First-principles data

r2SCAN meta-GGA gives chlorine interstitial at the NiSi(101)/Si(111) interface (1.95×10¹⁴ atoms/cm²) (remark: another sort of site lies lower; a lone dopant may differ; an idealized interface; this method failed its lab check) an n-type Schottky barrier height of 0.60 eV and a barrier height for hole injection from the contact of 0.18 eV. r2SCAN+rVV10 with HSE06 band edges gives AlInP2(100) (P-4m2) [zincblende (110)] on a GeO2(110) (P42/mnm) substrate an Ev(AlInP2) - Ev(GeO2) of 2.19 eV and an Ec(AlInP2) - Ec(GeO2) of 0.63 eV. r2SCAN meta-GGA gives Tl in Pd at 400 K a GB segregation free energy of -0.270 eV, a grain boundary segregation energy for the lowest-energy site of -0.437 eV and a solute relaxation volume of 6.194 Å3. HSE06 with spin–orbit coupling gives AlAs0.5Sb0.5/In0.125Al0.875As0.5Sb0.5 on AlAs0.5Sb0.5(001) an Ec(In0.125Al0.875As0.5Sb0.5) - Ec(AlAs0.5Sb0.5) of 0.087 eV, an Ev(AlAs0.5Sb0.5) - Ev(In0.125Al0.875As0.5Sb0.5) of -0.092 eV, a computed band gap Eg of AlAs0.5Sb0.5 of 1.565 eV and a computed band gap Eg of In0.125Al0.875As0.5Sb0.5 of 1.560 eV. a dielectric-dependent hybrid with spin–orbit coupling predicts that a BaxCa1−xTiO3 (x = 0.5)/YScxIn1−xO3 (x = 0.5) heterostructure, coherently strained to (001)-oriented Ba0.5Ca0.5TiO3 (remark: this method failed a lab check: barrier for electrons) has an Ec(YSc0.5In0.5O3) - Ec(Ba0.5Ca0.5TiO3) of 2.849 eV. r2SCAN+rVV10 with HSE06 band edges predicts that a GaS/BiI3 van der Waals heterostructure has an Ec(GaS) - Ec(BiI3) of 1.125 eV. r2SCAN+rVV10 gives LaYO3(100) (Pnma)/Ag(110) (Fm-3m) (remark: an idealized interface; this method failed its lab check) a relaxed-ion A/C of the interface of 1.3 m²/F and a relaxed-ion interfacial contribution to the equivalent oxide thickness of 0.4 angstrom. r2SCAN+rVV10 gives BaH2(100) (Pnma)/KZnF3(100) (Pm-3m) a work of separation of 1.70 J/m^2, a shortest film–substrate distance of 1.66 angstrom and an interface dipole Δ of -0.62 eV. r2SCAN+rVV10 predicts that TiO2(100) (P42/mnm)/RuO2(100) (P42/mnm) (remark: it rests on a soft mode; an idealized interface; this method failed its lab check) has a relaxed-ion A/C of the interface of 0.8 m²/F and a relaxed-ion interfacial contribution to the equivalent oxide thickness of 0.3 angstrom. r2SCAN+rVV10 predicts that GeO2(10-10) (P3121)/MgAl2O4(111) (Fd-3m) has a work of separation of 2.50 J/m^2, a shortest film–substrate distance of 1.77 angstrom and an interface dipole Δ of 3.57 eV. r2SCAN+rVV10 gives Au(111) (Fm-3m)/BN(0001) (P63/mmc) (remark: this method failed a lab check: work of separation) a work of separation of 0.51 J/m^2. r2SCAN+rVV10 gives Si3N4(10-10) (P31c)/IrO2(100) (P42/mnm), which rearranged (remark: carriers leaked into the film; an idealized interface; this method failed its lab check) an inverse interfacial capacitance density in the optical limit of 0.0 m²/F and an EOT adder in the frozen-ion approximation of 0.0 angstrom. r2SCAN+rVV10 predicts that epitaxial SrTiO3 on Ge(001), with 4 added O atoms (remark: it rests on a soft mode; an idealized interface; not checked against measurements) has a relaxed-ion A/C of the interface of 9.2 m²/F and a relaxed-ion interfacial contribution to the equivalent oxide thickness of 3.2 angstrom. r2SCAN+rVV10 gives CuAlS2(110) (I-42d)/CaCO3(21-34) (R-3c) a work of separation of 0.86 J/m^2, a shortest film–substrate distance of 1.82 angstrom and an interface dipole Δ of 1.99 eV. r2SCAN+rVV10 gives Pt2Te3(0001) (R-3m)/BaCl2(001) (Pnma) (remark: this method failed a lab check: work of separation) a work of separation of 0.26 J/m^2. r2SCAN+rVV10 with HSE06 band edges gives F-43m ScAuSn(110) on Pnma Sb2Se3(100) an Ev(ScAuSn) - Ev(Sb2Se3) of 0.88 eV and an Ec(ScAuSn) - Ec(Sb2Se3) of -0.31 eV. r2SCAN+rVV10 gives epitaxial BaO/Si(100), with 6 added O atoms (remark: an idealized interface; not checked against measurements) an inverse interfacial capacitance density in the optical limit of 11.7 m²/F and an EOT adder in the frozen-ion approximation of 4.0 angstrom. dielectric-dependent PBE0 gives the amorphous Ta2O5–GaSb interface (remark: a learned potential made the glass; this method failed its lab check) a computed Eg,ins of 5.679 eV. HSE06 with spin–orbit coupling gives a HgxMg1−xS (x = 0.5)/Ge1−xSnx (x = 0.0625) heterostructure, coherently strained to (110)-oriented Al0.625Ga0.375As an Ev(Hg0.5Mg0.5S) - Ev(Ge0.9375Sn0.0625) of -1.911 eV, a computed band gap Eg of Hg0.5Mg0.5S of 2.013 eV and a computed band gap Eg of Ge0.9375Sn0.0625 of 0.499 eV. r2SCAN meta-GGA predicts that NbO on InAs(001) has an interfacial energy per unit area (γ_int) of 0.13 J/m^2. HSE06 with spin–orbit coupling predicts that a ZnSe1−xTex (x = 0.125)/AlxGa1−xAs (x = 0.4375) heterostructure, coherently strained to (110)-oriented Al0.875Ga0.125As (remark: this method failed a lab check: barrier for electrons) has an Ec(Al0.4375Ga0.5625As) - Ec(ZnSe0.875Te0.125) of 0.305 eV. r2SCAN+rVV10 gives PbSe(100) (Fm-3m)/SiO2(001) (P41212) a shortest film–substrate distance of 2.25 angstrom. r2SCAN+rVV10 predicts that TbAs(100) (Fm-3m)/BN(100) (F-43m) (remark: this method failed a lab check: work of separation) has a work of separation of 1.11 J/m^2. r2SCAN+rVV10 gives P42/mnm IrO2(101) on C2/c Ba2ZnO3(001) (remark: this method failed a lab check: work of separation) a work of separation of 1.41 J/m^2. r2SCAN+rVV10 predicts that Ag(001) on top of B-terminated ReB2(0001) (rhenium diboride structure) has a work of separation of 1.76 J/m^2, a work of adhesion Wad (at most 2γ_metal) of 1.76 J/m^2, an angle of contact of 69 ° and an interfacial separation of 2.24 angstrom. r2SCAN+rVV10 with HSE06 band edges gives AlInAs2(100) (P-4m2) [zincblende (110)] on an AlGaAs2(100) (P-4m2) [zincblende (110)] substrate (remark: not checked against measurements) an Ev(AlInAs2) - Ev(AlGaAs2) of 0.15 eV and an Ec(AlInAs2) - Ec(AlGaAs2) of -0.21 eV. r2SCAN+rVV10 predicts that FeNi3(100) (Pm-3m)/Ba2ZrS4(001) (I4/mmm) (remark: this method failed a lab check: work of separation) has a work of separation of 1.89 J/m^2. r2SCAN+rVV10 predicts that FeP2(001) (Pnnm)/RbLuSe2(10-14) (R-3m) has a work of separation of 0.90 J/m^2, a shortest film–substrate distance of 2.41 angstrom and an interface dipole Δ of 1.57 eV. r2SCAN with HSE06 band edges predicts that GaN(000-1) covered by CoAs (remark: this method failed its lab check) has an n-SBH of 1.08 eV and a p-SBH of 2.07 eV. r2SCAN meta-GGA gives interfacial aluminum impurity on silicon lattice sites, NiSi2(110) on Si(110) (1.59×10¹⁴ atoms/cm²) (remark: an idealized interface; this method failed its lab check) an n-type Schottky barrier height of 0.31 eV and a barrier height for hole injection from the contact of 0.47 eV. r2SCAN+rVV10 predicts that LaGa2(0001) (P6/mmm)/Ti5Te4(110) (I4/m) has a work of separation of 1.56 J/m^2, a shortest film–substrate distance of 2.88 angstrom and a work function of LaGa2 minus that of Ti5Te4 of -0.42 eV. r2SCAN with HSE06's opening predicts that a-SiO2/largely crystalline HfO2 with a layer of (Ga,Li)Ox, Ga:Li = 50:50 (remark: a learned potential made the glass) has a computed band gap of the slab of 4.856 eV.